Simulation summary

ωB97M-V//r2SCAN+rVV10 gives the reaction Hf* + 4 Cl* + 2 CH4(g) → Hf vacancy + HfCl2(CH3)2(g) + 2 HCl(g) at a top Hf atom (originally bonded to 4 O and 3 Cl) on chlorinated (-111)-oriented slab of monoclinic HfO2 with 9.2 × 10¹⁴ chlorine atoms per cm² (in-plane supercell area: 1.31 nm2) (remark: r2SCAN+rVV10 missed its lab check on which materials etch; includes the strain of a crowded layer; may include a rearrangement of the surface) an overall reaction energy per atom removed of 5.95 eV.
rev-vdW-DF2//r2SCAN+rVV10 gives the reaction Zr* + 4 F* + 2 SiCl4(g) → Zr vacancy + ZrF2Cl2(g) + 2 SiFCl3(g) at a top Zr atom (originally bonded to 6 F) on amorphous ZrF4 (a-ZrF4) (in-plane supercell area: 1.39 nm2) (remark: r2SCAN+rVV10 missed its lab check on which materials etch; one site of one small amorphous model) an overall reaction energy per atom removed of 1.89 eV.